Calculated properties

At the transition-state theory on optB88-vdW//r²SCAN+rVV10 (no better than guessing on published processes) level, the initial uptake of (benzene)(1,3-cyclohexadiene)ruthenium with no inhibitor on pristine Ru(0001) compared to a-Ta₂O₅ with a surface OH density of 4.7 per nm² (gas-phase precursor at a pressure of 10 Pa) (remark: r2SCAN+rVV10 missed its lab check on sticking probabilities; first steps on ideal surfaces, not a film's selectivity; one patch of a glass that a learned potential made; the limits are for a further step that takes 1 s or no time; the slab has a lower form; this approach missed its lab check on selectivity; uptake on Ru(0001) may be too high; uptake on Ta2O5 may be too low) shows a lower bound on log10(r_uptake on Ru(0001) / r_uptake on Ta₂O₅) at 150 °C of 0.0, a lower bound on log10(r_uptake on Ru(0001) / r_uptake on Ta₂O₅) at 250 °C of 0.0, a lower bound on log10(r_uptake on Ru(0001) / r_uptake on Ta₂O₅) at 350 °C of 0.1, an upper bound of log_10(r_Ru(0001)/r_Ta₂O₅), r = uptake rate, at 150 °C of 9.0, an upper bound of log_10(r_Ru(0001)/r_Ta₂O₅), r = uptake rate, at 250 °C of 10.9 and an upper bound of log_10(r_Ru(0001)/r_Ta₂O₅), r = uptake rate, at 350 °C of 12.2.